Simulation summary

Formula; Symmetry; Theory; Refractive index at 589 nm for light polarized along a; Refractive index for 589 nm light polarised parallel to the b-axis; Real part of the refractive index for E ∥ c at 589 nm
ThCrS3; No. 62; r2SCAN shifted to the HSE06 gap; 3.45; 2.97; 3.09